Calculated properties

Crystal & Space group & System & Functional & Remark & Result \\
\hline
the reaction SiHCl3* → SiHCl2* + Cl* on Si-terminated C54-TiSi2(111) precovered with 8.8 CH3 per nm² & - & 1.36 nm² cell & harmonic transition-state theory on r2SCAN+rVV10//rev-vdW-DF2 & the same calculation in rev-vdW-DF2 missed its lab check on clean surfaces' barriers; the surface itself rearranges; the layer rearranges into a higher form than its reference, and a lower one may exist; may include a further rebuilding of the surface; a lower path may have been missed; may be too fast, as any rise to the separated fragments isn't counted & log₁₀ of the forward rate constant kf (s⁻¹) at 200 °C -12.7; log₁₀ of the forward rate constant kf (s⁻¹) at 300 °C -8.4; log₁₀ of the forward rate constant kf (s⁻¹) at 400 °C -5.3; log10 of the reactive sticking probability at 300 °C, assuming no blocking by the layer -21.3 \\
Al3Ir & P63/mmc & free-standing 1.16 nm thick (0001) film, 9 atomic layers, both faces Al-terminated and cut 1.32 Å above the next Al/Ir layer, 300 K, current along [1-100] & RPBE on rescaled r2SCAN geometries & not checked against measurements & width-normalised ballistic conductance for a chemical potential shift of -0.2 eV 7.03 G₀/nm; width-normalised ballistic conductance for a chemical potential shift of -0.1 eV 6.66 G₀/nm; width-normalised ballistic conductance for a chemical potential shift of +0.1 eV 5.48 G₀/nm; width-normalised ballistic conductance for a chemical potential shift of +0.2 eV 5.17 G₀/nm \\
formation of SiH* and hfac* from SiHOC(CF₃)(CHC(CF₃)(O))* on the (100) facet of Rh & - & hfac: hexafluoroacetylacetonate & r2SCAN+rVV10//rev-vdW-DF2 & the same calculation in rev-vdW-DF2 missed its lab check & activation energy (Ea) relative to the adsorbed reactant state 0.42 eV \\
polar orthorhombic HfO₂ & Pca2₁ & complex of a H interstitial defect and a La substitutional on Hf, q = +1, S = 1/2, approximately C1 symmetry & r2SCAN on HSE06 geometries & a lower, rearranged state exists; the electron may be partly the host's own & total hydrogen spin population 0.00 electrons; total hafnium spin population -0.02 electrons; total lanthanum spin population 0.04 electrons; total oxygen spin population 0.99 electrons \\
Ni₂Si & Pnma & Ca solute, chemical-potential range limited by precipitation of the pure elements or by vacancies forming spontaneously, without other compounds as competing phases & r²SCAN & this method missed its lab check; this route is in doubt & equilibrium activation energy for diffusion by the Ni vacancy mechanism, relative to its most stable site (Ni-rich limit) 3.88 eV; Q (V_Ni mechanism, equilibrium, Si-rich, from the most stable site) 1.58 eV \\
c-BN & - & Co substitutional on B, charge 0, spin 1, about Cs symmetry, nucleus: Co with 4 N at 1.77 to 1.79 Å, part of the defect and with the most spin & HSE06 & - & Voronoi spin population of the atom 1.638 electrons; s-orbital spin population in the atom's PAW sphere 0.005 electrons; Np↑ − Np↓ in the atom's PAW sphere 0.125 electrons; integrated d spin density inside the atomic PAW sphere 1.482 electrons \\
non-crystalline In-Zn oxide of metal composition In:Zn = 5:1 & - & O atom (neighbours In at 2.12 Å (which has 5 O), In at 2.19 Å (4 O), In at 2.33 Å (5 O), Zn at 2.37 Å (4 O); 2.43 Å from the defect) at an O vacancy (charge +2; the missing O was bonded to 3 In; nearest metals In at 2.3 Å, In at 2.5 Å, In at 2.8 Å, In at 3.2 Å and In at 3.2 Å) & LAK on r2SCAN geometries & such values missed their lab check; a learned potential made the glass & ¹⁷O quadrupolar coupling constant C_Q 2.69 MHz; asymmetry ηQ of the quadrupole coupling tensor 0.66 \\
wurtzite GaN & P63mc & Sn on Ga's site next to interstitial F, charge +1, spin 1/2, about C1 symmetry, nucleus: Ga with 4 N at 1.94 to 1.95 Å, 1.95 Å from the atom with the most spin & HSE06 & - & CQ(⁶⁹Ga) 16.8 MHz; asymmetry of the EFG tensor 0.67; Voronoi spin population of the atom -0.007 electrons; s-orbital spin population in the atom's PAW sphere -0.004 electrons; Np↑ − Np↓ in the atom's PAW sphere -0.010 electrons; integrated d spin density inside the atomic PAW sphere 0.004 electrons \\
reaction Ru(CH2CHCH2)2(cod)* → Ru(CH2CHCH2)(CH2CCH2)(cod)* + H* on Ru(0001) precovered with 7.5 CO per nm² & - & 1.59 nm² cell, cod: 1,5-cyclooctadiene & harmonic transition-state theory on rev-vdW-DF2 & this method missed its lab check on clean surfaces' barriers; any barrier to entering the layer is left out; may be too fast, as any rise to the separated fragments isn't counted & log10 of the reactive sticking probability at 300 °C, assuming no blocking by the layer 0.0 \\
the gas-phase protolysis Sn(CH3)Cl3 + HCl → SnCl4 + CH4 & - & - & r2SCAN-D4//ωB97X-D3(BJ) & the same calculation in ωB97M-V missed its lab check on activation energies & enthalpy of activation at 298 K (singlet pathway, from separated reactants) 121.9 kJ/mol \\
4H-CSi & - & complex of a S substitutional on C and a C-on-Si antisite, 4H polytype, charge +1, Cs symmetry, atom: the defect's C, with 3 C as neighbours & r²SCAN & - & largest wavenumber from the one-atom partial Hessian (rest of the lattice frozen) 783 cm^-1; ν̃_E (intermediate-stiffness axis, all other atoms fixed) 765 cm^-1; lowest principal Einstein frequency of the atom with the rest of the lattice held fixed 475 cm^-1 \\
monoclinic O₂Zr & - & complex of a Ti substitutional on Zr and a Ge substitutional on Zr, charge +1, spin 1/2, about C1 symmetry, nucleus: O with 3 Zr at 2.12 to 2.22 Å and 1 Ti at 2.37 Å, 2.51 Å from the atom with the most spin & DD-PBE0 on HSE06 geometries & a lower, rearranged state exists & Fermi contact hyperfine coupling a_iso of ¹⁷O -5.22 MHz; anisotropic part b of the ¹⁷O hyperfine interaction (A∥ = a_iso + 2b) -3.56 MHz; nuclear quadrupole coupling constant of ¹⁷O -0.96 MHz; Voronoi spin population of the atom 0.018 electrons \\
hydroxylated α-Al₂O₃(0001) surface with 15.3 bridging OH groups per nm² & - & band of the bend of OH bonded to two Al (the 3rd highest in wavenumber of 4 such; 4 modes per cell) at the reacting site after the step O-H* + MoCl5 → O-MoCl4* + HCl, supercell cross-section 1.4 nm² & r2SCAN+rVV10 & such values missed their lab check in r2SCAN+rVV10; the product may have lower forms & intensity-weighted centroid of the harmonic frequencies 889 cm^-1; harmonic frequency of the deuterated isotopologue (D replacing H) 656 cm^-1 \\
amorphous In-Ga-Zn oxide (In:Ga:Zn = 2:1:2) & - & O atom (bonded to 1 In and 3 Zn; 3.07 Å from the defect) at interstitial H (charge -1; as a hydroxyl; nearest metals Zn at 2.6 Å, In at 2.6 Å, In at 2.9 Å, In at 2.9 Å and In at 3.0 Å) & LAK on r2SCAN geometries & such values missed their lab check; a learned potential made the glass; it may ionize in a larger cell; metals trap two of the electrons, and in HSE06 such forms are almost never as stable as charge +1 & ¹⁷O quadrupolar coupling constant C_Q -2.77 MHz \\
NTa₂ & P3̄m1 & freestanding NW (wire axis ∥ [101̄0], D = 0.62 nm), 12 atoms/cell, cell formula Ta₈N₄, 300 K, I ∥ wire axis & PBEsol on rescaled r2SCAN geometries & not checked against measurements; another spin state competes & ballistic conductance for a Fermi level shift of -0.2 eV 0.702 G₀; ballistic conductance for a Fermi level shift of -0.1 eV 2.46 G₀; ballistic conductance for a Fermi level shift of +0.1 eV 3.72 G₀; ballistic conductance for a Fermi level shift of +0.2 eV 3.40 G₀ \\
first intermediate in the aqueous cleavage of the Si-O bond of SiF-O at a corner of the prism Si6O9, on the edge between its two triangles, whose other corners bear H (a cluster model of SiO2) by water (helped by H3PO4) & - & 3 further explicit waters, etchant at 1 mol/L, associative path; at this point: adduct & ωB97M-V/SMD//B3LYP-D4 & - & Wiberg index of the scissile Si–O bond to the leaving group 0.67; IAO partial charge of the central Si 1.95 e; IAO charge on the leaving O -1.00 e \\
TiSi & Pnma & I migration by the interstitial mechanism, at rest I takes a site of Si and pushes that atom out, in the slowest direction, along [010] & RPBE + harmonic transition-state theory on rescaled r2SCAN geometries and vibrations & not checked against measurements; the lowest interstitial has a host atom off its site, which may take a high barrier to reach; in the undisturbed crystal it would dissolve less, bind to vacancies much more strongly and perhaps move faster; the small cell strains the interstitial, raising its energy; the small cell strains the saddle, raising its energy; one saddle of the network is mostly a move of host atoms, with an assumed prefactor; most of the impurity would be trapped at vacancies, so a measured diffusivity would be lower & log10 diffusivity (m²/s, T = 100 °C) -38.4; log10 diffusivity (m²/s, T = 400 °C) -24.4; log10 diffusivity (m²/s, T = 800 °C) -18.0; Arrhenius activation energy Ea of diffusion at 400 °C 2.31 eV; log₁₀ of the diffusivity prefactor in m²/s at 400 °C -7.1 \\
amorphous Ga-Zn oxide (Ga:Zn = 5:1) & - & Ga atom (bonded to 4 O; 3.05 Å from the defect) at interstitial H (charge -1; as a hydroxyl; nearest metals Zn at 2.5 Å, Ga at 2.5 Å, Zn at 2.6 Å, Ga at 2.8 Å and Ga at 3.0 Å) & LAK on r2SCAN geometries & such values missed their lab check; a learned potential made the glass; metals trap two of the electrons & ⁷¹Ga C_Q -19.0 MHz \\
Ga on Si's site near the interface of SiO2 on the polar faces of GaN & - & 2.5 Å into the amorphous SiO2 from interface 1, the Ga face, (0001), of GaN against SiO2, at a site bonded to 4 O, Fermi level at the VBM of GaN, against α-Ga and Si & r²SCAN & one site in one model; not checked against measurements & E_form(q = -1) 5.90 eV \\
a-InGaZnO (In:Ga:Zn = 2:3:1) & - & O atom (neighbours Ga at 1.85 Å (which has 4 O), Zn at 2.02 Å (4 O), Ga at 2.15 Å (6 O), In at 2.17 Å (5 O); 3.77 Å from the defect) at an O vacancy (charge +2; the missing O was bonded to 1 In, 2 Ga and 1 Zn; nearest metals In at 2.0 Å, Ga at 2.0 Å, Zn at 2.2 Å, Ga at 2.4 Å and Ga at 3.4 Å) & r²SCAN & not checked against measurements; a learned potential made the glass; includes a lasting rearrangement of the glass; without the cell's charged background, about 0.2 eV higher per unit of positive charge; with the core hole its sign may differ & initial-state O 1s core-level binding energy shift relative to the O average in the defect-free film 0.39 eV; O 1s binding energy shift without final-state effects, relative to the same atom in the absence of the defect 0.73 eV \\
interstitial O atom in the vicinity of the a-HfO₂/a-InGa₃Zn₂O₈ interface & - & 0.4 Å into the amorphous InGa3Zn2O8 from interface 2, bonded to 1 Ga + 1 Hf + 1 O at charge 0, bonded to 1 Ga + 2 Hf + 1 Zn at charge -2 & HSE06 & one site in one model; a metastable level; this method missed its lab check; includes rebonding & vertical trap level ET − EV(a-InGa₃Zn₂O₈) for charge -1 → -2 3.55 eV; structural relaxation energy after vertical charging, q = -1 to q = -2 1.95 eV; vertical trap level ET − EV(a-InGa₃Zn₂O₈) for charge -2 → -1 0.22 eV; structural relaxation energy after vertical charging, q = -2 to q = -1 1.37 eV; configuration-coordinate difference ΔQ between the -1 and -2 charge states 7.5 amu^½ Å \\
normal Si-O bond in the near-interface region of the HfSiO₄/Si(001) stack & - & 0.1 Å into the Si from interface 1, the upper (001) face of Si against HfSiO4, total charge 0, reaction: Si-O + HF → Si-F + H-O & HSE06 & one path at one site in one model; an end point may not be fully relaxed; more than one step, with one saddle converged; not checked against measurements & forward activation energy 1.65 eV; activation energy for the reverse reaction, Ea,r 0.09 eV \\
AlCV₂ & P6₃/mmc & migration of the Pd interstitial & r²SCAN & not checked against measurements & barrier to migration parallel to the (001) plane 0.47 eV; upper limit on the migration energy for diffusion in all three dimensions 9.29 eV; dissolution energy of Pd at the rate-limiting saddle point (reference: bulk palladium) 2.53 eV \\
the aqueous cleavage of the Si-O bond of SiF3-OAl(OH)3⁻ (a cluster model of a silicate of Al) by water (helped by H3PO4) & - & 3 further explicit waters, etchant at 1 mol/L, associative path & ωB97M-V/SMD//B3LYP-D4 & this method missed its lab check; includes the metal's uptake of water; the metal may hold too few waters; forms with a further bridge, which can be much lower, were left out & electronic energy of INT3 (adduct) relative to the separated reactants -98.5 kJ/mol; electronic energy ΔE of transition state 4 (H transfer) with respect to the free reactants -96.5 kJ/mol; ΔEel for separated reactants → Int4 (adduct) -102.1 kJ/mol; electronic energy of the product complex relative to the isolated reactants -74.3 kJ/mol \\
non-crystalline In-Ga oxide of metal composition In:Ga = 1:2 & - & Ga atom (bonded to 5 O; 3.23 Å from the defect) at an O vacancy holding one H (charge -1; as H on metal; the missing O was bonded to 1 In and 2 Ga; nearest metals Ga at 1.7 Å, Ga at 1.9 Å, In at 2.2 Å, In at 3.2 Å and Ga at 3.5 Å) & r²SCAN & such values missed their lab check; a learned potential made the glass; the structure isn't a minimum in HSE06; metals trap two of the electrons, and in HSE06 such forms are almost never as stable as charge +1 & ⁷¹Ga C_Q 12.0 MHz; asymmetry ηQ of the quadrupole coupling tensor 0.61 \\
Ge(001)-(2×1) surface terminated with hydrogen except at the reaction site & - & band of the antisymmetric Ge-H stretch of GeH3 bonded to Ge (4 modes per cell) at the reacting site after the step Ge2H6(g) → GeH3* + GeH3* (at the two atoms of one dimer (bare Ge and bare Ge)), supercell cross-section 2.6 nm² & r2SCAN+rVV10 & not checked against measurements; the product may have lower forms & infrared intensity per cell for polarization perpendicular to the surface 18 km/mol \\
normal spinel Al₂MgO₄ & - & Sb substitutional on Al & DD-RSH-CAM & a charge may not be stable; the host's gap may be too wide & (2-/3-) triple acceptor level above the valence band 8.16 eV; (2-/3-) triple acceptor level below the conduction band 1.07 eV; (3-/4-) transition level above the valence band 8.28 eV; (3-/4-) transition level below the conduction band 0.96 eV \\
a-InGaZnO (In:Ga:Zn = 10:1:1) & - & O atom (of a hydroxyl; neighbours In at 2.16 Å (which has 5 O), In at 2.29 Å (6 O), In at 2.46 Å (6 O); H at 0.972 Å; 0.97 Å from the defect) at interstitial H (charge +1; as a hydroxyl; nearest metals In at 2.7 Å, In at 2.7 Å, In at 2.7 Å, In at 3.2 Å and In at 3.2 Å), spectral broadening 1 eV, measured ZnO peak used as the energy calibration standard & LAK with a full core hole on r2SCAN geometries & such values missed their lab check; a learned potential made the glass; the structure isn't a minimum in HSE06 & oxygen K-edge XAS onset (0.25 Mb cross-section threshold) 533.57 eV; O K-edge XAS centroid (528–548 eV) 539.05 eV; photon energy of the 1st of 2 absorption maxima at the oxygen K edge 535.4 eV; O K-edge XAS peak position (peak 2 of 2) 539.8 eV \\
N-incorporated SiO₂ on the polar surfaces of 4H-SiC & - & Si atom (bonded to 3 O at 1.59 to 1.65 Å and 1 N at 1.72 Å; 3.5 Å from the defect's centre; 1.7 Å into the amorphous SiO2 from the interface at the Si face (0001) of 4H-SiC) at interstitial H (charge +1; 1.4 Å into the amorphous SiO2 from the interface at the Si face (0001) of 4H-SiC) in a stack & HSE06 ΔSCF & atoms' shifts narrowly missed their lab check; one small model of the interface; the frozen core made Si's shifts 12% too large in test molecules; includes this model's interface dipole & EB(Si 2p) − ⟨EB⟩(Si 2p inside defect-free 4H-SiC) 2.40 eV \\
O vacancy near the interface between amorphous HfO₂ and monolayer WS₂, HfO₂ on top & - & 1.6 Å into the amorphous HfO2 from interface 2, total charge +1, reaction: H in the O vacancy → the vacancy + H on a nearby anion & r2SCAN+rVV10 + harmonic transition-state theory & one path at one site in one model; may include a change elsewhere in the stack; only H's modes are counted; no tunnelling; not checked against measurements & factor by which the forward reaction is faster with hydrogen than with deuterium at 125 °C 1.8; factor by which the forward reaction is faster with hydrogen than with deuterium at 400 °C 1.5 \\
an N vacancy near the interface of HfO2 on GaN(0001) & - & 4.1 Å into the GaN from interface 1, the Ga face, (0001), of GaN against HfO2, at a site bonded to 4 Ga, Fermi level at the VBM of GaN, against N2 molecules & HISS & one site in one model; not checked against measurements & E_form(q = +3) -0.91 eV; E_form(q = +2) 0.13 eV; E_form(q = +1) 1.05 eV; E_form(q = 0) 4.62 eV; E_form(q = -1) 8.16 eV \\
Si₂Ta & P6₂22 & complex of a vacant Ta site and a B interstitial defect, in a hole beside the vacant site & PBEsol + defect scattering theory & not checked against measurements & orientationally averaged specific residual resistivity (dilute limit) 74.6 μΩ cm per at.% \\